We ran PBEsol on HfTaC2 (space group P4/mmm, #123) (1/1 superlattice) and found that its resistivity from phonons at 300 K (along c) is 12.50 μΩ cm, its electron-phonon coupling constant λ is 0.553 and its electrons' mean free path at 300 K is 6.986 nm.
In the lab, unstrained Ca (Fm-3m) shows a resistivity of 3.43 μΩ cm (293 K). We ran PBEsol on fcc calcium (space group Fm-3m, #225) (biaxially strained by +1% in the (111) plane) (remark: doubtful) and found that its resistivity from phonons at 300 K (along c) is 9.554 μΩ cm and its electron-phonon coupling constant λ is 0.140.
When Na2F (space group P-3m1) is calculated with PBEsol (remark: doubtful), the resistivity from phonons at 300 K (along c) is 197.8 μΩ cm and the electron-phonon coupling constant λ is 0.126.
We ran PBEsol on HfZrN2 (space group P-6m2, #187) (remark: doubtful) and found that its resistivity from phonons at 300 K (along c) is 7.737 μΩ cm and its electron-phonon coupling constant λ is 0.345.
When MgAlSi (space group P4/nmm, #129) (lattice parameters set to NaAlSi values) is calculated with PBEsol, the resistivity from phonons at 300 K (along c) is 33.74 μΩ cm.
In experiments on Y (P63/mmc), the resistivity is 35 μΩ cm (hexagonal, along c) and the electron–phonon coupling constant is 0.3 (α). When hcp yttrium (space group P6_3/mmc, #194) is calculated with PBEsol, the resistivity from phonons at 300 K (along c) is 32.59 μΩ cm, the electron-phonon coupling constant λ is 0.669 and the electrons' mean free path at 300 K is 2.167 nm.